The recoil ejection of TiO from the surface of TiN(100) with 2 O substituted for each N at 1.4 per nm², from the bare surface (one trajectory at a recoil energy of 12.45 eV, collective outward-normal kick to TiO including bridging ligands, 4 Ti-N and 4 O-Ti surface bonds, Ti 2.24 Å below the highest atom, 0.71 nm² cell, 0 K) was studied in r2SCAN molecular dynamics, where its kinetic energy of the TiO along the normal (at 110.07 fs) equals 0.82 eV, its kinetic energy of the TiO along the normal (at 145.52 fs) equals 0.53 eV and its kinetic energy of the TiO along the normal (at 192.21 fs) equals 0.29 eV.